Relaxed structures from a DFT study of the aqueous equilibrium [Hf(OH)4(H2O)2] + C7H5NO4 ⇌ [Hf(C7H3NO4)(OH)2(H2O)2] + 2 H2O; ligand, in any protonation state: dipicolinate

They can include metastable forms and fragments. Learned potentials proposed many of the starting structures.

A dissolved species (7 C, 9 H, 1 Hf, 1 N and 8 O atoms, singlet), relaxed in B3LYP-D4 in a continuum of water:
26
pbc="F F F"
Hf 1.385 -0.48 0.676
N -0.414 0.344 -0.568
C -0.413 1.625 -0.947
C 0.786 2.388 -0.436
O 1.586 1.667 0.278
O 0.944 3.582 -0.694
C -1.439 2.152 -1.73
C -2.482 1.301 -2.11
C -2.473 -0.036 -1.7
C -1.406 -0.48 -0.92
C -1.232 -1.883 -0.386
O -0.159 -2.039 0.313
O -2.065 -2.762 -0.62
H -1.416 3.2 -2.029
H -3.302 1.68 -2.724
H -3.272 -0.725 -1.976
O 2.366 -0.99 -0.976
O 2.906 0.001 1.952
O 1.938 -2.402 1.784
O -0.091 0.054 2.349
H 2.052 -1.532 -1.712
H 3.192 0.925 1.955
H 2.446 -2.319 2.607
H 1.255 -3.078 1.923
H -0.942 -0.404 2.446
H 0.249 0.209 3.246

A dissolved species (7 C, 11 H, 1 Hf, 1 N and 9 O atoms, singlet), relaxed in B3LYP-D4 in a continuum of water:
29
pbc="F F F"
Hf 0.2 -0.395 -1.248
N -0.463 0.033 0.97
C -0.523 1.295 1.398
C -0.078 2.3 0.361
O -0.065 3.508 0.609
O 0.271 1.768 -0.762
C -0.967 1.602 2.685
C -1.351 0.549 3.521
C -1.281 -0.768 3.055
C -0.823 -0.984 1.755
C -0.673 -2.333 1.088
O -0.196 -2.269 -0.107
O -0.984 -3.372 1.679
H -1.009 2.64 3.016
H -1.704 0.754 4.533
H -1.572 -1.612 3.68
O -1.822 -0.501 -1.442
O 2.222 0.517 -2.163
O 0.833 -1.779 -2.616
O 2.08 -0.672 0.137
O -0.309 0.756 -3.273
H -2.186 -0.033 -2.206
H 2.437 0.159 -3.039
H 2.22 1.483 -2.26
H 0.597 -2.703 -2.456
H 2.917 -0.608 -0.352
H 2.15 -1.446 0.718
H 0.169 0.407 -4.044
H -0.091 1.702 -3.239

A dissolved species (7 C, 7 H, 1 Hf, 1 N and 7 O atoms, singlet), relaxed in B3LYP-D4 in a continuum of water:
23
pbc="F F F"
Hf -1.843 -0.579 0.378
N 0.298 -0.054 -0.288
C 0.474 0.921 -1.18
C -0.831 1.574 -1.59
O -1.87 1.063 -0.996
O -0.865 2.492 -2.403
C 1.75 1.252 -1.633
C 2.835 0.532 -1.118
C 2.627 -0.483 -0.176
C 1.318 -0.749 0.22
C 0.869 -1.789 1.226
O -0.42 -1.818 1.398
O 1.673 -2.514 1.804
H 1.887 2.048 -2.364
H 3.848 0.765 -1.451
H 3.457 -1.054 0.241
O -3.524 -0.491 1.455
O -1.192 1.027 1.918
O -2.316 -1.926 -0.936
H -2.526 -2.622 -1.565
H -3.755 0.069 2.209
H -0.272 1.301 2.065
H -1.623 1.035 2.788

A dissolved species (7 C, 9 H, 1 Hf, 1 N and 8 O atoms, singlet), relaxed in B3LYP-D4 in a continuum of water:
26
pbc="F F F"
Hf 1.185 -1.094 -0.117
N -0.754 0.211 -0.038
C -1.046 0.894 1.073
C 0 0.748 2.155
O -0.127 1.313 3.243
O 0.992 -0.002 1.815
C -2.211 1.653 1.17
C -3.074 1.685 0.07
C -2.752 0.968 -1.086
C -1.566 0.236 -1.098
C -1.052 -0.59 -2.253
O 0.082 -1.16 -2.01
O -1.682 -0.68 -3.307
H -2.43 2.202 2.086
H -3.995 2.27 0.114
H -3.4 0.973 -1.963
O 0.229 -2.667 0.634
O 3.053 -1.413 1.166
O 2.019 0.94 -0.759
O 2.569 -1.978 -1.33
H -0.307 -2.711 1.437
H 3.904 -1.549 0.718
H 3.204 -0.81 1.912
H 1.982 1.708 -0.165
H 2.871 0.983 -1.222
H 2.308 -2.129 -2.249

A dissolved species with 12 outer waters (7 C, 33 H, 1 Hf, 1 N and 20 O atoms, singlet), relaxed in B3LYP-D4 in a continuum of water:
62
pbc="F F F"
Hf 0.077 0.088 -0.835
N -1.745 1.552 -1.014
C -2.045 2.355 0.009
C -1.1 2.205 1.176
O -1.291 2.831 2.229
O -0.137 1.385 0.969
C -3.133 3.225 -0.047
C -3.905 3.244 -1.213
C -3.572 2.405 -2.28
C -2.468 1.565 -2.135
C -1.955 0.607 -3.179
O -0.905 -0.055 -2.797
O -2.499 0.489 -4.275
H -3.361 3.869 0.802
H -4.764 3.915 -1.29
H -4.147 2.398 -3.206
O -1.173 -1.121 0.17
O 1.982 -0.086 0.308
O 1.079 1.916 -1.623
O 1.106 -1.525 -1.652
H -1.833 -0.889 0.865
H 2.493 -0.908 0.296
H 2.284 0.478 1.076
H 1.509 2.49 -0.928
H 1.754 1.771 -2.352
H 0.716 -1.973 -2.427
O -1.976 -3.571 2.628
H -1.075 -3.204 2.755
H -1.953 -3.807 1.675
O 2.156 3.389 0.345
H 2.331 2.778 1.092
H 3.013 3.795 0.144
O 1.574 -3.536 0.101
H 2.435 -3.939 -0.087
H 1.461 -2.809 -0.571
O -2.857 -0.843 2.322
H -2.347 -0.325 2.99
H -2.671 -1.784 2.53
O 2.831 1.408 -3.54
H 3.204 0.541 -3.23
H 3.582 2.02 -3.562
O 1.217 -0.211 3.934
H 1.046 -0.994 3.345
H 1.621 -0.567 4.739
O 0.478 -2.204 2.271
H -0.079 -1.727 1.616
H 1.05 -2.75 1.686
O -1.406 0.727 4.128
H -0.483 0.387 4.137
H -1.347 1.545 3.593
O -1.379 -3.813 -0.17
H -1.339 -2.823 -0.125
H -0.44 -4.066 -0.108
O -0.255 -2.444 -4.018
H -0.581 -1.543 -3.801
H 0.288 -2.327 -4.812
O 2.687 1.429 2.353
H 3.622 1.358 2.598
H 2.187 0.907 3.035
O 3.571 -1.029 -2.599
H 4.184 -0.967 -1.851
H 2.684 -1.233 -2.192

A dissolved species with 12 outer waters (7 C, 33 H, 1 Hf, 1 N and 20 O atoms, singlet), relaxed in B3LYP-D4 in a continuum of water:
62
pbc="F F F"
Hf -0.654 -0.035 -0.099
N -2.457 1.478 -0.236
C -2.718 2.287 0.794
C -1.724 2.131 1.917
O -1.855 2.743 2.987
O -0.768 1.32 1.653
C -3.802 3.163 0.773
C -4.611 3.186 -0.368
C -4.318 2.342 -1.444
C -3.219 1.492 -1.332
C -2.738 0.522 -2.381
O -1.716 -0.168 -2.018
O -3.295 0.436 -3.482
H -3.999 3.811 1.628
H -5.467 3.862 -0.419
H -4.924 2.339 -2.351
O -1.886 -1.247 0.961
O 1.144 -0.37 1.175
O 0.415 1.685 -1.025
O 0.419 -1.487 -1.101
H -1.973 -2.185 0.737
H 1.938 -0.792 0.764
H 1.466 0.267 1.868
H 1.131 2.09 -0.454
H 0.862 1.473 -1.901
H 0.331 -1.56 -2.074
O 1.767 1.061 -3.205
H 1.44 0.173 -3.482
H 2.598 0.909 -2.704
O 0.513 -3.843 0.385
H 0.426 -3.017 -0.149
H 0.528 -3.544 1.324
O 0.607 -1.376 -3.912
H 1.138 -2.024 -4.397
H -0.224 -1.257 -4.44
O 2.983 -1.524 -0.436
H 3.246 -2.453 -0.241
H 2.077 -1.594 -0.848
O -1.719 -0.95 -5.29
H -2.326 -0.5 -4.653
H -2.169 -1.776 -5.524
O 3.866 0.861 -1.328
H 4.811 0.909 -1.537
H 3.706 -0.061 -1.004
O -1.191 -1.279 3.656
H -0.837 -0.412 3.945
H -1.474 -1.161 2.717
O -0.141 1.253 4.573
H -0.154 1.482 5.515
H -0.758 1.883 4.128
O 0.749 -3.121 3.075
H 1.601 -2.661 3.103
H 0.085 -2.432 3.334
O 2.485 2.596 0.388
H 2.408 2.233 1.293
H 3.108 2.002 -0.09
O 2.076 1.373 2.979
H 2.858 1.058 3.458
H 1.34 1.388 3.642
O 3.204 -4.251 0.051
H 2.222 -4.206 0.193
H 3.57 -4.518 0.907

A dissolved species with 12 outer waters (7 C, 35 H, 1 Hf, 1 N and 21 O atoms, singlet), relaxed in B3LYP-D4 in a continuum of water:
65
pbc="F F F"
Hf -0.265 -0.099 -0.349
N -1.017 0.419 1.854
C -0.937 1.67 2.303
C -0.391 2.627 1.279
O -0.231 3.824 1.545
O -0.141 2.084 0.137
C -1.373 2.019 3.582
C -1.921 1.016 4.386
C -2.034 -0.286 3.888
C -1.563 -0.543 2.601
C -1.637 -1.865 1.878
O -1.065 -1.855 0.736
O -2.225 -2.842 2.367
H -1.29 3.049 3.927
H -2.273 1.251 5.393
H -2.479 -1.088 4.478
O -2.281 0.067 -0.647
O 1.712 0.783 -1.188
O 0.389 -1.751 -1.513
O 1.414 -0.732 1.081
O -0.545 0.701 -2.513
H -2.602 0.847 -1.144
H 2.349 0.128 -1.544
H 2.223 1.484 -0.704
H -0.092 -1.868 -2.346
H 2.357 -0.732 0.764
H 1.31 -1.619 1.526
H -1.075 0.069 -3.076
H 0.312 0.821 -2.95
O 2.39 1.563 2.593
H 1.946 0.762 2.258
H 2.645 2.036 1.772
O 3.02 2.744 0.109
H 3.947 2.899 -0.124
H 2.543 3.597 -0.072
O 4.009 -0.96 0.375
H 4.454 -0.1 0.332
H 3.852 -1.213 -0.563
O -0.628 3.799 -1.978
H -0.25 3.424 -2.787
H -0.368 3.167 -1.268
O 0.447 -4.167 -0.399
H 0.443 -3.267 -0.846
H 1.023 -4.73 -0.937
O -3.243 -2.239 -1.707
H -2.931 -1.425 -1.23
H -2.905 -2.998 -1.183
O 1.5 4.976 -0.259
H 0.859 4.668 0.427
H 1 4.838 -1.085
O 2.966 -1.546 -2.076
H 1.99 -1.741 -1.951
H 3.166 -1.677 -3.013
O -3.189 2.522 -1.869
H -2.35 3.022 -1.981
H -3.515 2.387 -2.771
O -2.345 -4.464 -0.088
H -2.401 -4.01 0.778
H -1.378 -4.471 -0.265
O 1.305 -3.238 2.054
H 1.051 -3.679 1.205
H 2.208 -3.54 2.236
O -1.992 -1.116 -3.871
H -1.475 -1.738 -4.404
H -2.42 -1.662 -3.163

A dissolved species with 12 outer waters (7 C, 35 H, 1 Hf, 1 N and 21 O atoms, singlet), relaxed in B3LYP-D4 in a continuum of water:
65
pbc="F F F"
Hf -0.594 0.388 -0.138
N -1.056 0.904 2.128
C -0.991 2.173 2.536
C -0.57 3.116 1.434
O -0.437 4.332 1.634
O -0.368 2.538 0.306
C -1.289 2.528 3.851
C -1.662 1.513 4.739
C -1.722 0.188 4.295
C -1.404 -0.075 2.962
C -1.389 -1.436 2.307
O -1.007 -1.424 1.087
O -1.717 -2.455 2.938
H -1.229 3.57 4.166
H -1.904 1.755 5.776
H -2.006 -0.626 4.962
O -2.671 0.316 -0.087
O 1.253 1.142 -1.357
O -0.301 -1.115 -1.557
O 1.295 -0.02 0.982
O -1.406 1.588 -2.023
H -3.057 0.886 -0.767
H 1.522 0.535 -2.062
H 1.115 2.029 -1.784
H -0.872 -1.907 -1.468
H 2.193 0.343 0.758
H 1.415 -0.666 1.73
H -1.257 1.057 -2.838
H -0.863 2.402 -2.173
O -1.067 -4.592 1.224
H -1.38 -4.267 0.349
H -1.36 -3.893 1.855
O -0.395 -0.068 -3.983
H -0.314 -0.589 -3.128
H -0.918 -0.615 -4.587
O 0.499 3.447 -2.451
H 0.695 3.506 -3.405
H 0.55 4.323 -2
O 0.401 5.6 -0.756
H 0.129 5.168 0.089
H 1.226 6.063 -0.546
O 4.293 -1.207 -1.263
H 3.433 -1.711 -1.289
H 4.447 -0.919 -2.175
O 1.982 -2.594 -1.281
H 1.849 -3.071 -0.432
H 1.184 -2.012 -1.375
O -1.926 -3.437 -1.177
H -2.741 -2.969 -0.852
H -2.21 -3.969 -1.935
O 1.549 -3.933 1.153
H 0.602 -4.246 1.177
H 2.092 -4.722 1.302
O -3.95 -2.007 -0.103
H -3.503 -1.109 -0.089
H -4.745 -1.889 -0.644
O 1.703 -1.833 2.893
H 1.706 -2.649 2.331
H 2.605 -1.76 3.239
O 3.821 0.755 0.545
H 3.891 1.622 0.119
H 4.056 0.097 -0.161
O 0.741 2.321 -5.004
H 0.405 1.47 -4.643
H 1.627 2.114 -5.338
